- Ga₃AsSb₂ [Imm2, #44], (100)-oriented surface, 8.4 Å thick layer: HSE06 electron affinity 3.7 eV
- tetragonal HfO₂, (100)-oriented surface, 7.2 Å thick layer: rVV10 electron affinity 2.4 eV; vs measured: HfO2 (phase not stated): electron affinity 2.7 eV
- SnGeSe₂, ultrathin sheet: LDA (remark: doubtful) electron affinity 3.9 eV
- HfTiO₄ [P2₁2₁2, #18], (010)-oriented surface, 7.6 Å thick layer: r2SCAN electron affinity 3.8 eV
- GeSiO₄ [I4₁md, #109], (110)-oriented surface, 6.5 Å thick layer: HSE06@PBE electron affinity 5.1 eV
- Cd₂As₂O₇, film, in (110) orientation,, ~11 Å thick: rev-vdW-DF2 electron affinity 5.5 eV
- SnGeO4 [P21/c], (010) surface, 7.4 Å film: PBEsol electron affinity 6.4 eV
- MgCdZn₂S₄ [R3m, #160], (112̄0)-oriented surface, 3.9 Å thick layer: PBEsol electron affinity 3.4 eV